First-principles data

Calculations on As on O's site in alpha-Al2O3 (R-3c) (neutral, 1 unpaired electron, averaged over directions) with r2SCAN + T-matrix and Boltzmann transport (remark: this method missed its lab check; leaves out scattering by the defect's spin or reorientation) yield a defect concentration for a 10% reduction in lattice thermal conductivity at 300 K of 1.5e+19 cm^-3 and a defect concentration for a 50% reduction in lattice thermal conductivity at 300 K of 2.4e+20 cm^-3.
With PBEsol (partly with r2SCAN force constants) + T-matrix and Boltzmann transport, we obtain for B replacing O in wurtzite beryllium oxide (P6$_3$mc) (charge -3, no free-carrier scattering, averaged over directions) (remark: the same calculation in r2SCAN missed its lab check on dopants that give free carriers; the defect's scattering is probably a little low) a defect concentration for a 10% reduction in lattice thermal conductivity at 300 K of 4.6e+18 cm^-3 and a defect concentration for a 50% reduction in lattice thermal conductivity at 300 K of 5.5e+19 cm^-3.
Calculations on Si replacing Zn in rhombohedral indium gallium zinc oxide (R3m) (ordered model, charge +2, no free-carrier scattering, averaged over directions) with HSE06 (partly with r2SCAN force constants) + T-matrix and Boltzmann transport (remark: the same calculation in r2SCAN missed its lab check on dopants that give free carriers; the defect's scattering is probably a little low; the real, disordered material conducts heat much less well) yield a defect concentration for a 50% reduction in lattice thermal conductivity at 300 K of 4.1e+20 cm^-3.